First-principles data

According to DFT-r2SCAN, a single interstitial Ru atom in a-La2Hf2O7 (q = 0, ensemble mean over amorphous models, lowest-energy site in each) (remark: a learned potential made the glass) has an atoms-in-molecules (AIM) charge on Ru of 0.15 e and a spin moment of the whole cell (N↑ − N↓) of 0.0 μB.
According to rev-vdW-DF2 on r2SCAN+rVV10 geometries, the reaction Zn-O + HF → Zn-F + H-O of one molecule with one Zn-O bond in amorphous Zn2SiO4 network (lowest of all such bonds tested) (remark: the same calculation in r2SCAN+rVV10 missed its lab check on reaction energies; a learned potential made the glass; the search is unsure in glasses with a metal; the attacked bond doesn't fully break) has a reaction energy ΔE referenced to the isolated molecule and the bare glass, negative if favorable of -1.45 eV.
According to one-shot HSE06 on r2SCAN+rVV10 orbitals and geometries, an unsupported 8-cation-layer Hf0.5Zr0.5O2 (011) slab cleaved from the centrosymmetric orthorhombic Pbcn phase (3 H2O adsorbed on each side of the slab per 38 Å² cell, Hf and Zr on alternating planes, indexed to a 4.9 × 5.7 × 5.2 Å bulk cell) (remark: not checked against measurements; sensitive to the arrangement of H; the k-mesh can miss a band edge) has an E_vac − E_VBM at the surface with the higher E_vac of 7.36 eV, an ionization energy of the surface with the lower vacuum level of 7.12 eV, an E_vac − E_CBM at the surface with the higher vacuum level of 1.12 eV, an electron affinity (EA) on the lower-vacuum-level side of 0.88 eV and a computed band gap Eg (counting any surface states) of 6.24 eV.
According to DFT-HSE06, a pair made of a hydrogen interstitial defect and a fluorine interstitial defect (H_i–F_i) in bixbyite In2O3 (total magnetic moment 1 μB for q = +1 and 0 μB for q = 0) (remark: such barriers missed their lab check, and real ones can be far lower) has an electron capture barrier Eb (classical, CCD, initial charge state q = +1) of 0.29 eV.
According to HSE06 + one-dimensional multiphonon theory, a substitutional ruthenium impurity at the cadmium site (Ru_Cd) in zinc-blende CdTe (M_tot = 1 μ_B at q = +1, M_tot = 2 μ_B at q = 0, metastable state at q = 0) (remark: from an extrapolated curve; other routes probably dominate; such values missed their lab check badly, and real capture can be far faster) has an electron trapping cross-section at room temperature, direct multiphonon mechanism, trap charge +1 before capture of 4.5e-22 cm², an electron trapping cross-section at 450 K, direct multiphonon mechanism, trap charge +1 before capture of 3.5e-20 cm², a direct multiphonon electron capture coefficient at room temperature for the defect in charge state +1 of 1.7e-14 cm³/s and an activation energy of the electron capture cross-section near 300 K, charge state +1 of 0.32 eV.
At the DFT-r2SCAN level, an O vacancy holding one H (charge 0; as H on metal; the missing O was bonded to 1 Ga and 2 Zn; nearest metals Ga at 1.7 Å, Zn at 2.8 Å, Zn at 2.8 Å, In at 3.0 Å and In at 3.6 Å) in amorphous InGaZnO4 of low density (4.75 g/cm³) (remark: not checked against measurements; a learned potential made the glass; this form is never the stable one in HSE06) shows a standard deviation of the full EPR spectrum due to In, Ga and H hyperfine splittings of 705.5 mT, a square root of the second central moment of the full EPR spectrum due to In, Ga and H hyperfine interactions without the nucleus contributing most of 4.6 mT and a PR_spin (fraction of cell, ≈170 atoms) of 0.018.
According to rev-vdW-DF2, S-doped Mo(110)/bilayer graphene coincidence interface (one solute atom per 1.12 nm², matched at 16:22 surface cells, rotated by 6.2°, graphene strained by -0.1% and -2.6%) (remark: the same calculation in r2SCAN missed its lab check; an idealized interface, with no sites tried inside the graphene) has a change in Griffith work of interfacial separation per solute atom (Rice-Wang, negative if embrittling), solute on the molybdenum fracture surface of -1.73 eV.
According to DD-r2SCAN, a substitutional rhodium impurity at the gallium site (Rh_Ga) in ZB GaAs (total magnetic moment 2 μB for q = 0 and 3 μB for q = -1) (remark: the spin is unsure; such values missed their lab check) has a vertical luminescence energy for conduction-band electron capture, initial defect charge 0 of 0.53 eV, a vertical electron photoionization energy of the defect in charge state -1 of 0.80 eV, a vertical luminescence energy for valence-band hole capture, initial defect charge -1 of 0.55 eV and a vertical absorption energy for exciting a valence band electron to the defect at charge 0 of 0.82 eV.